Calculated properties

## HfNi3B2 (hafnium nickel boride) [P6/mmm, No. 191]
DFT (r2SCAN) results
bulk modulus: 245 GPa

## NbMo2N3 [Pmn21]
DFT (r2SCAN) results
bulk modulus: 340 GPa

## Mn5FeAl3B6 [Amm2]
DFT (r2SCAN) results
bulk modulus: 152 GPa

## ilmenite NaSbO3 [R-3]
DFT (r2SCAN) results
bulk modulus: 85 GPa